Simulation summary

* BaBe(PO4)F (Cc): r²SCAN wavenumber of the highest-lying longitudinal polar phonon 1155 cm⁻¹
* hexagonal La3BeInS7 (P63): r²SCAN wavenumber of the highest-lying longitudinal polar phonon 495 cm⁻¹